r2SCAN meta-GGA predicts that Al2Ti8C3N3 (P-3m1, #164) has a L* value of 79, an a* (CIELAB colour) of 2, a CIE 1976 b* coordinate of 7 and a CIELAB chroma C* of 7.
r2SCAN+rVV10 predicts that PtTa2Se6 (C2/m, #12) has a L* value of 65, an a* (CIELAB colour) of 0.00, a CIE 1976 b* coordinate of -1 and a CIELAB chroma C* of 1.
r2SCAN meta-GGA gives Sr4Pd3Pt (Pmm2) a L* value of 71, an a* (CIELAB colour) of 2, a CIE 1976 b* coordinate of -1 and a CIELAB chroma C* of 2.
r2SCAN meta-GGA predicts that Y3Ag2Ge4 (C2/m) has a L* value of 76, an a* (CIELAB colour) of 1, a CIE 1976 b* coordinate of 0.00 and a CIELAB chroma C* of 1.
r2SCAN+rVV10 gives Bi2Y4AsTe (P2/m, #10) a L* value of 66, an a* (CIELAB colour) of 3, a CIE 1976 b* coordinate of -3 and a CIELAB chroma C* of 4.
r2SCAN meta-GGA predicts that TaMo3 (Imma) has a L* value of 81, an a* (CIELAB colour) of 1, a CIE 1976 b* coordinate of 1 and a CIELAB chroma C* of 1.
r2SCAN meta-GGA predicts that Pt2BaGe2 (I4/mmm, #139) has a L* value of 82, an a* (CIELAB colour) of 0.00, a CIE 1976 b* coordinate of 13 and a CIELAB chroma C* of 13.
r2SCAN meta-GGA gives NiRhZn3 (Cmcm) a L* value of 80, an a* (CIELAB colour) of -1, a CIE 1976 b* coordinate of 6 and a CIELAB chroma C* of 6.
r2SCAN meta-GGA gives FeMo2V3 (P4/mmm, #123) a L* value of 82, an a* (CIELAB colour) of 0.00, a CIE 1976 b* coordinate of 3 and a CIELAB chroma C* of 3.
r2SCAN meta-GGA predicts that Hf2Sc3MgN6 (C2/m, #12) has a L* value of 46, an a* (CIELAB colour) of -3, a CIE 1976 b* coordinate of -18 and a CIELAB chroma C* of 19.
r2SCAN meta-GGA predicts that BaRhSnGe (P4/nmm) has a L* value of 76, an a* (CIELAB colour) of 8, a CIE 1976 b* coordinate of 5 and a CIELAB chroma C* of 9.
r2SCAN meta-GGA gives Ru6Ta2B (Fm-3m, #225) a L* value of 81, an a* (CIELAB colour) of -3, a CIE 1976 b* coordinate of -5 and a CIELAB chroma C* of 6.